Calculated properties

HfZrO4 (P21), +2.4% biaxial strain in the (010) plane by PBE0@PBE → computed energy gap 6.50 eV